r²SCAN+rVV10 run on CaMg2Sb2 [P-3m1, trigonal], at 600 kelvin finished: 50% thermal conductivity accumulation frequency = 48 cm^-1, 90% thermal conductivity accumulation frequency = 99 cm^-1
r²SCAN+U run on HfTaMoO6 [P-31c, trigonal], at 600 kelvin finished: 50% thermal conductivity accumulation frequency = 56 cm^-1, 90% thermal conductivity accumulation frequency = 212 cm^-1
r²SCAN+rVV10 run on CrAsS3 [Pnma], at 300 K finished: 50% thermal conductivity accumulation frequency = 84 cm^-1, 90% thermal conductivity accumulation frequency = 157 cm^-1
r²SCAN+rVV10 run on α-mercury(I) molybdate [C2/c, monoclinic], at 300 kelvin finished: 50% thermal conductivity accumulation frequency = 33 cm^-1, 90% thermal conductivity accumulation frequency = 183 cm^-1
r²SCAN+U run on ZrVO4 [P2/c], at 600 K finished: 50% thermal conductivity accumulation frequency = 103 cm^-1, 90% thermal conductivity accumulation frequency = 369 cm^-1
r²SCAN+U run on SrNi2V2O8 [I4_1cd, tetragonal], at 600 kelvin finished: 50% thermal conductivity accumulation frequency = 51 cm^-1, 90% thermal conductivity accumulation frequency = 248 cm^-1
r2SCAN run on fluorite-type cobalt disilicide, at 600 kelvin finished: 50% thermal conductivity accumulation frequency = 137 cm^-1, 90% thermal conductivity accumulation frequency = 306 cm^-1
r2SCAN run on CaSc2S4 [Pnma], at 600 K finished: 50% thermal conductivity accumulation frequency = 72 cm^-1, 90% thermal conductivity accumulation frequency = 223 cm^-1
r2SCAN run on calcium gallium sulfide (CaGa2S4) [Fddd, orthorhombic], at 300 kelvin finished: 50% thermal conductivity accumulation frequency = 40 cm^-1, 90% thermal conductivity accumulation frequency = 91 cm^-1
r²SCAN+U run on CrSnAsO6 [P4_2nm, tetragonal], at 300 kelvin finished: 50% thermal conductivity accumulation frequency = 89 cm^-1, 90% thermal conductivity accumulation frequency = 201 cm^-1
r²SCAN+rVV10 run on Ba5PtSe4 [I4/mmm, tetragonal], at 300 kelvin finished: 50% thermal conductivity accumulation frequency = 52 cm^-1, 90% thermal conductivity accumulation frequency = 97 cm^-1
r2SCAN run on HgAu2F8 [P4/mcc, tetragonal], at 300 kelvin finished: 50% thermal conductivity accumulation frequency = 27 cm^-1, 90% thermal conductivity accumulation frequency = 101 cm^-1